According to PET-OMat-S+D3(BJ) (machine-learned potential), Hg2Cd2MgTe5 (R3m) (ε_biax = +1% in the (0001) plane) has an average volume per atom of 34.9 Å3/atom.
At the r2SCAN level, HfFe4Pd (F-43m) shows a magnetic moment per atom of 1.58 Bohr magnetons per atom.
At the r2SCAN+SOC level, Sn2CdPtBa (Imm2) shows a density of electronic states g(E) within roughly 0.2 eV on either side of the Fermi level of 0.434 states/eV per atom.
According to HSE06+D3(BJ), Ti3Te4S2 (P1) has a density of electronic states g(E) within roughly 0.4 eV on either side of the Fermi level of 0.314 states/eV per atom.
According to WC, FeInAl2 (I4/mmm) has a density of electronic states g(E) within roughly 0.2 eV on either side of the Fermi level of 0.709 states/eV per atom, a ⟨v_F⟩ of 2.878 10⁵ m/s and a highest spin magnetic moment among all atomic sites of 0.000 μB.
At the r2SCAN level, TaHf3C4 (Cmmm) shows a lattice parameter a of 6.499 Å, a b of 9.170 Å, a unit-cell edge length c of 3.244 Å, a D_calc of 13.13 g/cm^3 and a nearest-neighbor distance averaged over all atoms of 2.276 Å.
According to PET-OMat-S (machine-learned potential), Pt3PdFe4 (I4/mmm) has an elastic constant C44 of 106.5 GPa, a Voigt-Reuss-Hill Poisson ratio ν_VRH of 0.302, a longitudinal sound speed in the polycrystalline material of 4.697 km/s, a transverse sound velocity v_t of the polycrystalline aggregate of 2.503 km/s and a θ_D from elastic constants of 345.9 K.
According to PBEsol, Al4NPAs2 (Pm) has a formation energy of -0.54 eV atom⁻¹.
According to r2SCAN, CaGa2SiP2N2 (Fmm2) has an average volume per atom of 16.1 Å3/atom.
At the HSE06 level, LiScBaSSe2 (Cmcm) (ε_biax = +2% in the (100) plane) shows a calculated band gap of 2.16 eV.
According to HSEsol, SnGeSe4 (Cmmm) has an average volume per atom of 24.8 Å3/atom.
At the r2SCAN level, LaBa3O4 (C2/m) (-4.5% biaxial strain in (001), no Poisson relaxation) shows a lowest optical-branch frequency at the BZ center (negative for an imaginary mode) of 88.99 cm-1.